First-principles data

| Crystal | Symmetry | Method | Result |
|---|---|---|---|
| V2InBiO8 | P-3m1 | DFT-r2SCAN | average QTAIM charge of Bi 2.09 e; average QTAIM charge of In 2.08 e; average QTAIM charge of V 2.26 e; average QTAIM charge of O -1.09 e |
| Ca2VO7As | Cm | DFT-r2SCAN | average QTAIM charge of Ca 1.65 e; average QTAIM charge of V 2.30 e; average QTAIM charge of As 2.87 e; average QTAIM charge of O -1.21 e |
| Sc2ZrInB | P4/mmm | DFT-r2SCAN | average QTAIM charge of Sc 1.51 e; average QTAIM charge of Zr 1.35 e; average QTAIM charge of In -1.96 e; average QTAIM charge of B -2.41 e |
| ZnNi2La5 | I4/mcm | DFT-r2SCAN | average QTAIM charge of La 0.88 e; average QTAIM charge of Ni -1.43 e; average QTAIM charge of Zn -1.51 e |
| Pd6SrSi6 | Ibam | DFT-r2SCAN | average QTAIM charge of Sr 1.42 e; average QTAIM charge of Pd -0.67 e; average QTAIM charge of Si 0.43 e |
| GaNi2Tm6 | Immm | DFT-r2SCAN | average QTAIM charge of Tm 0.99 e; average QTAIM charge of Ni -1.90 e; average QTAIM charge of Ga -2.14 e |
| MnTi3Sn2P6O24 | R3 | r²SCAN+U | average QTAIM charge of Mn 1.62 e; average QTAIM charge of Ti 2.50 e; average QTAIM charge of Sn 1.54 e; average QTAIM charge of P 3.90 e; average QTAIM charge of O -1.48 e |
| GaCo2Sc2 | Immm | DFT-r2SCAN | average QTAIM charge of Sc 1.48 e; average QTAIM charge of Co -1.17 e; average QTAIM charge of Ga -0.63 e |
| C16H16N6 | P2_1/c | r²SCAN+rVV10 | average QTAIM charge of C 0.43 e; average QTAIM charge of H 0.05 e; average QTAIM charge of N -1.26 e |
| UCu2Rb2S4 | C2/m | DFT-r2SCAN | average QTAIM charge of Rb 0.81 e; average QTAIM charge of Cu 0.47 e; average QTAIM charge of U 2.05 e; average QTAIM charge of S -1.15 e |
| lacunar spinel Mo4AlS8 | F-43m | DFT-r2SCAN | average QTAIM charge of Al 2.33 e; average QTAIM charge of Mo 1.28 e; average QTAIM charge of S -0.93 e |
| In2Mg | Cmcm | DFT-r2SCAN | average QTAIM charge of Mg 1.41 e; average QTAIM charge of In -0.70 e |